Compound  Space group  System  Functional  Remark  Formation energy (EF = Eg/2) [eV]
Hg4BeSe5  I-4  interstitial Be, in the growth that favours it most  r2SCAN+rVV10 with HSE06 band edges  further charges may be stable  0.80
BaHgSe2  Pmc21  K on Ba's site, site 2a at 0 0.39 0.32, in the growth that favours it most  r2SCAN+rVV10 with HSE06 band edges  -  0.04
2H-tungsten diselenide  P63/mmc, #194  Sc substitutional on W (Sc(W)), in the growth regime where the defect forms most readily  r2SCAN+rVV10 with HSE06 band edges  further charges may be stable  2.07
monoclinic As2SeS2  P21/c, #14  Se self-interstitial (Se(i)), in the growth regime where the defect forms most readily  r2SCAN+rVV10 with HSE06 band edges  further charges may be stable  0.89
monoclinic strontium metavanadate (SrV2O6)  C2/m, #12  F substitutional on O (F(O)), 4i, frac. coords. 0.32 0 0.85, growth conditions minimizing the defect's E_form  r2SCAN with HSE06 band edges  The perfect crystal gains by a distortion that a defect or a carrier set off in another calculation, so it is probably unstable at 0 K, and these numbers are for the undistorted form  -0.41
Cd2SeS  P-4m2  Nd on Cd's site, in the growth that favours it most  r2SCAN+rVV10 with HSE06 band edges  -  0.69
BiScS3  P21/m  Fe on Sc's site, in the growth that favours it most  r2SCAN+rVV10 with HSE06 band edges  -  0.68
Sr2ZnO3  Pnma  Al on Zn's site, in the growth that favours it most  r2SCAN with HSE06 band edges  -  -0.12
cubic ordered Ba0.25Sr0.75F2  Pm-3m, #221  Ba vacancy defect (v(Ba)), in the growth regime where the defect forms most readily  r2SCAN with HSE06 band edges  further charges may be stable  -0.94
monoclinic ordered Sr0.75Ca0.25HfO3  Pm, #6  O vacancy defect (v(O)), 1b site (0.07, 0.5, 0.51), under growth conditions most favorable to the defect  r2SCAN with HSE06 band edges  further charges may be stable  -0.96
KAgO  I4/mmm  Ag vacancy, in the growth that favours it most  r2SCAN with HSE06 band edges  -  1.23
BeCdSi2P4  I-4  O on P's site, in the growth that favours it most  r2SCAN with HSE06 band edges  further charges may be stable  2.48